Crystal & Symmetry & System & Theory & Remark & Result \\
\hline
gaseous Zr(SiF3)F3 & - & - & ωB97X-D3(BJ) & a species has a lower isomer & μ$_{tot}$ 2.61 D \\
zinc-blende CdTe & F-43m & In on Cd's site next to interstitial H, charge 0, atom: Te with 3 Cd at 2.81 Å and 1 In at 3.57 Å, 2.5 Å from the defect & HSE06 ΔSCF on r²SCAN geometries & such values missed their lab check, which had only other elements & Te 3d binding energy shift with respect to the pristine bulk -0.30 eV \\
SiC & F$\bar{4}$3m & interstitial Si at the Si core of the 90° Shockley partial, Burgers vector 1/6⟨112⟩, line along ⟨110⟩, glide plane (111), core structure: glide set, with the double-period reconstruction, one defect per 12.3 Å of line & r²SCAN & not checked against measurements; an electronic state is unsure & (+2/0) transition level above the bulk valence band maximum for the defect at the dislocation core 1.24 eV; +3/+2 charge-state transition energy in the bulk crystal, away from the dislocation, referenced to the bulk valence band edge 1.28 eV; +2/0 charge-state transition energy in the bulk crystal, away from the dislocation, referenced to the bulk valence band edge 1.42 eV \\
the aqueous equilibrium [Ba(H2O)9]²⁺ + C5H7O2⁻ ⇌ [Ba(C5H7O2)(H2O)7]⁺ + 2 H2O & - & ligand, in any protonation state: acetylacetonate & ωB97M-V/SMD//B3LYP-D4 with 12 explicit outer waters & this method missed its lab check; the method's mean absolute error on like measurements is 2.5 log units & log K for binding at 25 °C 4.7; Δ$_r$G⦵(25 °C) -26.6 kJ mol⁻¹ \\
bare (110)-oriented tungsten surface & - & C atom (in C8H21N2Si; bonded to 3 H and C, and to W of the surface) of reacted SiH2(NEt2)2 (split into C8H21N2Si (on W) and H (on W)), at a coverage of 0.67/nm² & PBEsol ΔSCF on r²SCAN+rVV10 geometries & its lab check passed, but had no case like this; other products may be lower & binding energy of the C 1s photoemission line (zero at the Fermi level, calibrated using one measured line) 285.11 eV \\
hafnon (HfSiO$_4$) & - & pair made of interstitial H and Y replacing Hf, charge -1, spin 1/2, about C1 symmetry, nucleus: Hf with 8 O at 2.09 to 2.33 Å, 4.07 Å from the atom with the most spin & DD-PBE0 on HSE06 geometries & this charge is never the stable one; the isotropic part lacks core polarization & isotropic hyperfine coupling constant of ¹⁷⁷Hf 19.4 MHz; axial part (A∥ − A$_{iso}$)/2 of the ¹⁷⁷Hf hyperfine tensor 1.53 MHz \\
anatase TiO$_2$ & - & In replacing Ti, each chemical potential set to the energy per atom of the pure element & HSE06 & a hybrid suits this metal reservoir poorly; not checked against measurements & E$_{form}$ (E$_F$ at midgap) 6.61 eV; stable charge state q at midgap E$_F$ -1 e; ΔE$_f$(q = +2) with the Fermi energy at the VBM 5.38 eV; ΔE$_f$(q = +1) with the Fermi energy at the VBM 6.34 eV; ΔE$_f$(q = -1) with the Fermi energy at the VBM 8.45 eV \\
In-Zn-O in the amorphous phase (In:Zn at. ratio 1:3) & - & O atom (neighbours Zn at 1.95 Å (which has 4 O), Zn at 2.03 Å (5 O), Zn at 2.11 Å (4 O), In at 2.19 Å (5 O); 1.75 Å from the defect) at an O vacancy (charge +2; the missing O was bonded to 1 In and 2 Zn; nearest metals Zn at 2.2 Å, In at 2.2 Å, Zn at 2.2 Å, Zn at 2.5 Å and Zn at 2.8 Å) & r²SCAN & not checked against measurements; a learned potential made the glass; without the cell's charged background, about 0.2 eV higher per unit of positive charge; with the core hole its sign may differ & initial-state O 1s binding energy relative to the average for oxygen in the defect-free film 0.26 eV; ΔE$_B$(O 1s, initial state) with respect to the same site in the defect-free cell 0.85 eV \\
MgO & Fm$\bar{3}$m & pair made of a vacancy on the Mg sublattice and F replacing O, charge +2, spin 3/2, about C2v symmetry, nucleus: O with 6 Mg at 2.08 to 2.14 Å, 5.12 Å from the atom with the most spin, mean of 2 alike & DD-PBE0 on HSE06 geometries & HSE06, which gave the structure, may spread the hole too far & a$_{iso}$(¹⁷O) -0.81 MHz; anisotropic ¹⁷O hyperfine coupling constant b (A∥ = a + 2b) -1.54 MHz; C$_Q$(¹⁷O) -0.73 MHz; Voronoi spin population of the atom 0.024 electrons \\
reduced-density amorphous InGaZnO$_4$ (ρ = 4.75 g cm⁻³) & - & O atom (neighbours Ga at 1.83 Å (which has 4 O), Ga at 1.93 Å (5 O), Ga at 1.99 Å (5 O); 2.71 Å from the defect) at an O vacancy (charge +2; the missing O was bonded to 1 In and 2 Ga; nearest metals In at 2.0 Å, Ga at 2.7 Å, Ga at 3.0 Å, Ga at 3.2 Å and Ga at 3.7 Å), 1 eV line broadening, absolute energy scale set by the measured peak of ZnO & r²SCAN with a full core hole & not checked against measurements; a learned potential made the glass; includes a lasting rearrangement of the glass & oxygen K-edge photoabsorption cross section at peak 1 of 4 1.27 Mb; X-ray absorption cross-section σ at the 2nd of 4 O K-edge peaks 0.74 Mb; maximum cross-section of the 3rd of 4 peaks in the O K-edge absorption spectrum 0.73 Mb; oxygen K-edge X-ray absorption cross section at peak 4 of 4 0.42 Mb \\
alpha-quartz GeO$_2$ & - & Mg replacing Ge, N↑ − N↓ equivalent to 4 μB at q = +2 and 3 μB at q = +1, higher-lying local minimum at q = +1 & DD-r²SCAN & it has rearranged away from the named sites; the same atoms are lower as another defect; the spin is unsure; such values missed their lab check & vertical photoluminescence energy for electron capture at charge +2 4.25 eV; vertical defect-to-conduction-band transition energy, initial charge +1 6.98 eV; vertical PL energy, valence band hole captured by the defect at q = +1 0.85 eV; vertical absorption energy for exciting a valence band electron to the defect at charge +2 3.57 eV \\
elementary reaction cyclo[CH(SiH$_3$)CHCHCHCH]_ads → cyclo[CH(SiH$_2$)CHCHCHCH]_ads + H_ads over Si-terminated ZrSi$_2$(021) (axis setting c < a < b) & - & - & optB88-vdW//rev-vdW-DF2 & the same calculation in rev-vdW-DF2 missed its lab check; the barrier may be too low, as DFT didn't follow the whole path & reaction barrier measured from the adsorbed reactant 0.59 eV; energy of the activated complex relative to the reactant in the gas phase -0.74 eV \\